Task: estimate the LDA result for a (0001)-oriented surface of α-quartz-type beryllium difluoride (5.3 Å film).
Answer: calculated band gap 7.01 eV

Q: What does SevenNet-0 (machine-learned potential) give for In substituting for Tl in Tl (P63/mmc) (under -1% of biaxial strain in the (0001) plane, 1 in 36)?
A: The energy of substitution is 0.04 eV.

Task: estimate the r²SCAN result for the point defect As<sub>Te</sub> in marcasite iron ditelluride (1 in 16).
Answer: density of electronic states g(E) within roughly 0.4 eV on either side of the Fermi level 0.309 states/eV per atom

Task: estimate the r²SCAN result for a (100)-oriented surface of Nb<sub>2</sub>CN (Imm2) (9.0 Å film) (remark: doubtful: it includes the strain energy of another functional's geometry).
Answer: E<sub>surf</sub> 2.83 J m⁻²

Q: What does vdW-DF-cx give for the (010) surface of Sc4AlGaN6 (C2/m) (9.2 Å film)?
A: The electron affinity χ is 2.08 eV.

Task: estimate the HSE06@PBE result for the neutral point defect Vac<sub>S</sub> (site 3 of 5) in Mg<sub>4</sub>CdS<sub>5</sub> (Cm) (30-atom cell).
Answer: calculated maximum gap around the Fermi energy 1.984 eV and calculated energy separation between the highest filled and lowest empty states 1.984 eV

Q: What does r²SCAN give for a neutral Ta interstitial in Ta2O5 (Cm) (42-atom cell, Ta-rich)?
A: The energy of formation is 2.41 eV.

Q: What does PBE+D3 give for a (100)-oriented surface of In<sub>4</sub>AlP<sub>2</sub>As<sub>3</sub> (I-4m2) (8.4 Å film)?
A: The calculated band gap is 1.15 eV.

Q: What does HSE06@PBE give for a (100)-oriented surface of orthorhombic zinc germanium dinitride (Pna2<sub>1</sub>) (11.0 Å film)?
A: The VBM depth below vacuum is 6.48 eV.

Task: estimate the PBEsol result for a (0001)-oriented surface of Mn<sub>3</sub>Ir (P6<sub>3</sub>/mmc) (4.0 Å film) (remark: doubtful).
Answer: workfunction 5.17 eV

Q: What does PBE give for the neutral point defect Va<sub>Si</sub> (site 1 of 2) in VSiC<sub>2</sub> (P3m1) (32-atom cell, from the pure elements)?
A: The energy of formation is 5.82 eV.

Q: What does PBE give for a (110)-oriented surface of GeSiO<sub>4</sub> (C222<sub>1</sub>) (10.2 Å film) (remark: doubtful: a label or description may not fit the structure that was computed)?
A: The VBM depth below vacuum is 8.36 eV.

Q: What does PBEsol give for a (100)-oriented surface of α-tungstia (P4/ncc) (7.9 Å film)?
A: The mean distance to the closest neighbouring atom is 1.784 Å, the vertical distance between the film's topmost and bottommost nuclei is 7.992 Å and the shortest nearest-neighbor distance is 1.713 Å.

Q: What does PBE+D3(BJ) give for CdHg<sub>3</sub>I<sub>5</sub>Br<sub>3</sub> (Pmm2) (remark: doubtful)?
A: The hole eff. mass (directional harmonic avg.) is 0.548 m_e.

Q: What does PBEsol give for Nb substituting for W (site 2 of 3) in W3MoS8 (Pmm2) (1 in 6) (remark: doubtful: it includes the strain energy of another functional's geometry)?
A: The energy of substitution is -0.61 eV.

Task: estimate the PBE+D3(BJ) result for a two-dimensional structure of Mn<sub>4</sub>Se<sub>3</sub>Te (Amm2) (2 layers) (remark: doubtful).
Answer: workfunction 4.19 eV